Simulation summary

With HSE06, we obtain for the neutral Ga vacancy (VGa) (site 1 of 2) in ordered In0.5Ga1.5NAs (Cmm2) (simulation box of 32 atoms) a density of states within about 0.4 eV of the Fermi level of 0.084 states/eV per atom.
With PBEsol, we obtain for the (001) surface of V4AgS8 (I-4m2) (4.8 Å film) a density of states within about 0.2 eV of the Fermi level of 0.662 states/eV per atom, a spin polarisation near the Fermi level of 95.10 % and a largest spin moment on one atom of 1.139 μB.
With rMS-RPBEl, we obtain for a (010)-oriented Cu4Pt7 surface (P-1) (thickness t = 4.6 Å) (remark: doubtful: it includes the strain energy of another functional's geometry) a surface energy of 2.00 J/m2.
Calculations on Hf substituting for Gd in hexagonal Gd2O3 (P-3m1) (1 in 12) with PBEsol yield a lattice constant a of 3.687 Å, a lattice constant c of 5.822 Å, a mean distance from the doped site to its 7 nearest neighbours of 2.201 Å and a change in volume per atom of -1.049 %.
With PBEsol+DMFT, we obtain for a (110)-oriented Ru3Sc4Si surface (P4/mmm) (thickness t = 4.6 Å) a largest lasting moment of a d shell in the paramagnet of 0.220 μB, a largest instantaneous moment of a d shell of 1.470 μB and a mass enhancement of the quasiparticles of 1.126.
With r2SCAN+D3(BJ), we obtain for a Nb-on-Ta substitution (NbTa) in TaHfSe (P4/nmm) (1-in-8 replacement) a substitution energy of -0.08 eV.
With r2SCAN, we obtain for a (110)-oriented RuTa2 surface (P4/mmm) (thickness t = 9.0 Å) a surface energy of 2.59 J/m2.
With PET-OMat-S (machine-learned potential), we obtain for BaCa3Pd (I4mm) (remark: without LO-TO splitting) a top optical phonon of 183 cm-1.
With HSE06+D3(BJ), we obtain for neutral interstitial Cu (Cu_i) in Zn2Sn3MgO6 (Cm) (simulation box of 24 atoms) (remark: doubtful: a label or description may not fit the structure that was computed) a calculated widest gap near the Fermi level of 1.567 eV and a calculated gap between filled and empty levels of 0.000 eV.
Calculations on a Bi-on-P substitution (BiP) in GaP (doped with 12.5% bismuth) with SCAN yield a calculated widest gap near the Fermi level of 0.708 eV and a calculated gap between filled and empty levels of 0.708 eV. Experiment gives GaP (F-43m) a band gap of 2.25 eV (p-type).
With PBEsol, we obtain for PtTi2SiGe (Pmc21) a bulk modulus of 172 GPa.
With r2SCAN, we obtain for a neutral Co vacancy (5-fold site) in Y2Co3ZnGe4 (P-4m2) (30-atom cell, from the pure elements) a defect formation energy of 0.16 eV.